First-principles data

formula & system & method & remark & segregation energy from a substitutional site in bulk Rh (negative if bound) [eV] \\
\hline
Co at the fcc Rh Σ5 (310)[001] symmetric tilt GB & X_Rh substitutional at the GB, distance to GB plane 2.3 Å, one X atom per 0.91 nm² & r²SCAN & this method missed its lab check & -0.04 \\